Calculated properties

formula, symmetry, system, theory, remark, result, lab value
Sn3Ge2Si, "P3m1, No. 156", -, MACE-MPA-0 (machine-learned potential), -, shear modulus (Hill average) 16.00 GPa; Young's modulus (Hill average) 43.40 GPa; elastic constant C11 70.54 GPa; elastic constant C12 38.16 GPa; elastic constant C13 36.97 GPa; elastic constant C33 90.47 GPa, -
TaIrCo4, "F-43m, No. 216", -, MACE-MPA-0 (machine-learned potential), -, shear modulus (Hill average) 102.3 GPa; Young's modulus (Hill average) 269.0 GPa; elastic constant C11 386.8 GPa; elastic constant C12 170.0 GPa; elastic constant C44 98.38 GPa; Poisson's ratio (Hill average) 0.315, -
Co3Ni4Pd, P2/m, -, EAM (force field), -, shear modulus (Hill average) 64.70 GPa; Young's modulus (Hill average) 172.4 GPa; Poisson's ratio (Hill average) 0.333; longitudinal speed of sound in a polycrystal 5.269 km/s; transverse speed of sound in a polycrystal 2.638 km/s; elastic Debye temperature 389.6 K, -
Cd2ZnSe2Te, P3m1, -, Stillinger-Weber (force field), -, shear modulus (Hill average) 27.99 GPa; Young's modulus (Hill average) 71.63 GPa; elastic constant C11 91.19 GPa; elastic constant C12 34.55 GPa; elastic constant C13 33.58 GPa; elastic constant C33 101.7 GPa, -
MgAl2P2, "P6_3/mmc, No. 194", with the lattice vectors of MgIn2P2, r2SCAN, -, shear modulus (Hill average) 25.39 GPa; Young's modulus (Hill average) 62.19 GPa; elastic constant C11 84.07 GPa; elastic constant C12 28.81 GPa; elastic constant C13 4.15 GPa; elastic constant C33 96.91 GPa, -
Si3CO8, "C2, No. 5", -, PBEsol, -, shear modulus (Hill average) 24.75 GPa; Young's modulus (Hill average) 65.04 GPa; Poisson's ratio (Hill average) 0.314; longitudinal speed of sound in a polycrystal 6.447 km/s; transverse speed of sound in a polycrystal 3.359 km/s, -
C3H7NO2Te, "P2_12_12_1, No. 19", -, MACE-MPA-0+D3(BJ) (machine-learned potential), doubtful: it relaxed to a cell whose proportions differ from the given one's by over 8%, shear modulus (Hill average) 8.95 GPa; Young's modulus (Hill average) 23.86 GPa; Poisson's ratio (Hill average) 0.333, -
Ag2CuSbTe4, "I-42m, No. 121", -, MACE-MPA-0 (machine-learned potential), -, shear modulus (Hill average) 7.57 GPa; Young's modulus (Hill average) 21.27 GPa; elastic constant C11 41.53 GPa; elastic constant C12 33.25 GPa; elastic constant C13 35.05 GPa; elastic constant C33 47.49 GPa, -
Zn4TeSSe2, Cm, -, PET-OMat-S (machine-learned potential), -, shear modulus (Hill average) 25.45 GPa; Young's modulus (Hill average) 65.84 GPa; highest zone-centre vibration of the computed cell 279.6 cm⁻¹; energy relative to the Pm order with 62% unlike pairs -6.615 meV/atom; Poisson's ratio (Hill average) 0.294; longitudinal speed of sound in a polycrystal 4.183 km/s, -
Cu2InGaSe4, "I-4, No. 82", -, LDA, -, shear modulus (Hill average) 12.54 GPa; Young's modulus (Hill average) 33.37 GPa; elastic constant C11 53.93 GPa; elastic constant C12 43.26 GPa; elastic constant C13 18.58 GPa, -
RbCrSe2, "R-3m, No. 166", -, PET-OMat-S (machine-learned potential), -, shear modulus (Hill average) 26.07 GPa; Young's modulus (Hill average) 65.23 GPa; elastic constant C11 85.88 GPa; elastic constant C12 25.60 GPa; elastic constant C13 23.27 GPa; elastic constant C33 77.68 GPa, -
Sc2IrRuCo4C2, "I4/mmm, No. 139", -, PET-OMat-S (machine-learned potential), -, shear modulus (Hill average) 100.6 GPa; Young's modulus (Hill average) 260.2 GPa; elastic constant C11 331.7 GPa; elastic constant C12 146.5 GPa; elastic constant C13 119.9 GPa; elastic constant C33 460.0 GPa, -
Ta3WFe2, "P4/mmm, No. 123", -, MACE-MPA-0 (machine-learned potential), -, shear modulus (Hill average) 82.92 GPa; Young's modulus (Hill average) 222.8 GPa; elastic constant C11 393.7 GPa; elastic constant C12 172.3 GPa; elastic constant C13 166.3 GPa; elastic constant C33 343.9 GPa, -
SrTiH4, "R-3m, No. 166", -, MACE-MPA-0 (machine-learned potential), -, shear modulus (Hill average) 33.04 GPa; Young's modulus (Hill average) 83.27 GPa; elastic constant C11 95.09 GPa; elastic constant C12 34.78 GPa; elastic constant C13 32.79 GPa; elastic constant C33 135.1 GPa, -
As4SO7, "P-1, No. 2", -, MACE-MPA-0+D3(BJ) (machine-learned potential), -, shear modulus (Hill average) 8.16 GPa; Young's modulus (Hill average) 20.71 GPa; Poisson's ratio (Hill average) 0.268, -
NaAg3TiTe4, "P-43m, No. 215", -, SevenNet-l3i5 (machine-learned potential), -, shear modulus (Hill average) 5.65 GPa; Young's modulus (Hill average) 15.86 GPa; elastic constant C11 33.28 GPa; elastic constant C12 24.85 GPa; elastic constant C44 6.87 GPa; Poisson's ratio (Hill average) 0.404, -
Au2HgSiS3Se, "Cm, No. 8", -, MACE-MPA-0 (machine-learned potential), doubtful: it relaxed to a cell whose proportions differ from the given one's by over 8%, shear modulus (Hill average) 7.67 GPa; Young's modulus (Hill average) 20.52 GPa; Poisson's ratio (Hill average) 0.339; longitudinal speed of sound in a polycrystal 2.186 km/s; transverse speed of sound in a polycrystal 1.080 km/s; elastic Debye temperature 123.1 K, -
NpPt2, "Fd-3m, No. 227", -, PET-OMat-S (machine-learned potential), -, shear modulus (Hill average) 56.63 GPa; Young's modulus (Hill average) 151.2 GPa; elastic constant C11 215.4 GPa; elastic constant C12 121.3 GPa; elastic constant C44 64.09 GPa; Poisson's ratio (Hill average) 0.335, -
Be2GeSiAs4, "Ama2, No. 40", -, PET-OMAD-S (machine-learned potential), -, shear modulus (Hill average) 47.26 GPa; Young's modulus (Hill average) 116.2 GPa; highest zone-centre vibration of the computed cell 586.3 cm⁻¹; energy relative to the I-4 order 25.53 meV/atom; Poisson's ratio (Hill average) 0.230; longitudinal speed of sound in a polycrystal 5.455 km/s, -
Pt3Cu5, "Cmmm, No. 65", -, EAM (force field), -, shear modulus (Hill average) 45.39 GPa; Young's modulus (Hill average) 125.0 GPa; Poisson's ratio (Hill average) 0.376; longitudinal speed of sound in a polycrystal 3.872 km/s; transverse speed of sound in a polycrystal 1.724 km/s; elastic Debye temperature 251.1 K, -
Fe3Co, "Immm, No. 71", -, MACE-MPA-0 (machine-learned potential), -, shear modulus (Hill average) 101.0 GPa; Young's modulus (Hill average) 261.9 GPa; Poisson's ratio (Hill average) 0.297; longitudinal speed of sound in a polycrystal 6.615 km/s; transverse speed of sound in a polycrystal 3.557 km/s; elastic Debye temperature 519.7 K, -
magnesium oxide, -, -, PBEsol, -, shear modulus (Hill average) 125.4 GPa; Young's modulus (Hill average) 297.5 GPa; elastic constant C11 293.4 GPa; elastic constant C12 90.35 GPa; elastic constant C44 144.4 GPa, "shear modulus 128 GPa (cubic, polycrystal, 293 K), Young's modulus 320 GPa (cubic), C11 286 GPa (periclase, single crystal, 298 K), C12 95 GPa (periclase, single crystal), C44 156.13 GPa (single crystal, 298 K)"
SrAg2SiO3Se, "P1, No. 1", -, MACE-MPA-0+D3(BJ) (machine-learned potential), -, shear modulus (Hill average) 19.89 GPa; Young's modulus (Hill average) 53.11 GPa; Poisson's ratio (Hill average) 0.335; longitudinal speed of sound in a polycrystal 3.804 km/s; transverse speed of sound in a polycrystal 1.894 km/s; elastic Debye temperature 245.3 K, -
Mg2Gd3In, Cmmm, -, MACE-MPA-0 (machine-learned potential), -, shear modulus (Hill average) 21.14 GPa; Young's modulus (Hill average) 54.83 GPa; Poisson's ratio (Hill average) 0.297; longitudinal speed of sound in a polycrystal 3.394 km/s; transverse speed of sound in a polycrystal 1.825 km/s; elastic Debye temperature 200.5 K, -